Computed values

We ran HISS on a (110)-oriented Fe$_{2}$CoPt$_{3}$ surface (No. 10) (9.2 Å film) and found that its DOS within ~0.2 eV of E$_{F}$ is 0.198 states/eV per atom, its spin polarization around the Fermi energy is 2.70 % and its largest single-site spin moment (m$_{max}$) is 3.544 μ_B. We ran r2SCAN+D3(BJ) on a (11$\bar{2}$0)-oriented MgHfAs$_{2}$ surface (No. 166) (9.5 Å film) and found that its DOS within ~0.2 eV of E$_{F}$ is 0.210 states/eV per atom. When a (10$\bar{1}$1)-oriented Ni$_{3}$Sn$_{2}$ surface (No. 166) (4.4 Å film) is calculated with PBEsol, the DOS within ~0.2 eV of E$_{F}$ is 1.050 states/eV per atom. When a nanosheet of titanium ditelluride (No. 186) (4 layers) is calculated with LDA (VWN), the DOS within ~0.2 eV of E$_{F}$ is 0.522 states/eV per atom. We ran r2SCAN on a (001)-oriented FeRh$_{2}$Al$_{8}$ surface (No. 71) (10.7 Å film) (remark: not the ground state; doubtful) and found that its DOS within ~0.2 eV of E$_{F}$ is 0.272 states/eV per atom. When a (10$\bar{1}$1)-cut slab of Pt$_{2}$PdIn$_{4}$ (about 7 Å thick (on the ordered crystal's own axes), with Ga for the outermost In) is calculated with r2SCAN, the DOS within ~0.2 eV of E$_{F}$ is 0.362 states/eV per atom. We ran r2SCAN+SOC on a (110)-oriented Ta$_{5}$Ru surface (No. 123) (6.8 Å film) and found that its DOS within ~0.2 eV of E$_{F}$ is 1.208 states/eV per atom. When a (110)-oriented TaW$_{2}$Mo$_{4}$ surface (No. 107) (6.7 Å film) is calculated with r2SCAN, the DOS within ~0.2 eV of E$_{F}$ is 0.950 states/eV per atom.